Simulation summary

With r2SCAN, we obtain for Sc-site Y in Al2ScLa (Fm-3m) (1 in 8) a substitution energy E_sub of -0.1 eV. With N12, we obtain for Ni-site Pd (next to 4 Co and 8 Ni) in CuNi6Co (P4/mmm) (1 in 24) (remark: doubtful: it includes the strain energy of another functional's geometry) a substitution energy E_sub of 0.3 eV. With r2SCAN+rVV10, we obtain for Cu-site Ni in CuIrMg2O6 (R3) (1 in 4) (remark: doubtful: the cells may be in different spin or electronic states, so their differences needn't come from the stated change) a substitution energy E_sub of -2.1 eV. Calculations on Pt-site Pd in Al3AuPt2Zr3 (P31m) (1 in 6) with mBEEF (remark: doubtful: it includes the strain energy of another functional's geometry) yield a substitution energy E_sub of 1.0 eV. Calculations on Sb substituting for Se in Ag2InGaSe2Te2 (C2) (1 in 8) with HSE06 (remark: doubtful: it includes the strain energy of another functional's geometry) yield a substitution energy E_sub of 1.6 eV. Calculations on Sc-site Ta (4-fold site) in Sc5Si2Sb (Fmmm) (1 in 20) with OFR2 (remark: doubtful: it includes the strain energy of another functional's geometry) yield a substitution energy E_sub of 0.6 eV. With MACE-MPA-0 (machine-learned potential), we obtain for Hg-site Al in Hg3BeTe4 (P-43m) (1 in 12) a substitution energy E_sub of -0.2 eV. With SevenNet-0 (machine-learned potential), we obtain for Hf-site Ga in rocksalt HfC (1 in 16) a substitution energy E_sub of 4.4 eV. With r2SCAN, we obtain for Ti-site Na in orthorhombic TiBaO3 (1 in 8) a substitution energy E_sub of 10.9 eV. Calculations on Co substituting for Ni (4-fold site) in Y2RhNi3Ga4 (C222) (1 in 9) with LDA (remark: doubtful: it includes the strain energy of another functional's geometry) yield a substitution energy E_sub of 0.3 eV. With MACE-MPA-0 (machine-learned potential), we obtain for Sb substituting for Sc in Sc2C (P-3m1) (1 in 18) a substitution energy E_sub of 1.1 eV. With AM05, we obtain for O-site Cl (next to 1 W) in h-WO3 (P6_3/mcm) (1 in 18) (remark: doubtful: it includes the strain energy of another functional's geometry) a substitution energy E_sub of 1.7 eV. Calculations on Ge-site Co in GaMnGe (P4/nmm) (1 in 8) with PET-OMat-S (machine-learned potential) yield a substitution energy E_sub of 0.5 eV. With BLYP, we obtain for Nb-site Au in AlNb2C MAX phase (P6_3/mmc) (1 in 16) (remark: doubtful: it includes the strain energy of another functional's geometry) a substitution energy E_sub of 2.6 eV. With LDA, we obtain for Ir-site Ru in Al6IrSi2 (P31m) (1 in 6) (remark: doubtful: it includes the strain energy of another functional's geometry) a substitution energy E_sub of 0.8 eV. With r2SCAN, we obtain for Ti-site Sb in TiAg4Te4 (I-42m) (1 in 4) a substitution energy E_sub of 3.5 eV.